Calculated properties

At the r²SCAN-D4//ωB97X-D3(BJ) level, the gas-phase dissociative ionization e⁻ + Sn(allyl)Cl3 → SnCl3 + allyl⁺ + 2 e⁻ (remark: not checked against measurements) shows a minimum energy thermochemically required for the reaction at 0 K of 10.19 eV.
At the r²SCAN level, an interstitial O atom in cubic copper (Cu) (Fm$\bar{3}$m) (most favorable site, O 6-fold coordinated to Cu, μ_O referenced to H$_2$O consumed and H$_2$ formed) (remark: this method missed its lab check on heats of solution) shows a dissolution energy neglecting zero-point vibrations of 2.55 eV and a ZPE-corrected solution energy of 2.33 eV.